DFT results

Formula  Method  d_min(Si–Cu), adsorbate Si to surface Cu [Å]  Length of the C–H bond in the adsorbed state [Å]  Length of the C–Si bond in the adsorbed state [Å]
Si(CH3)2 adsorbed on the Cu (111) facet  rev-vdW-DF2  2.34  1.10  1.90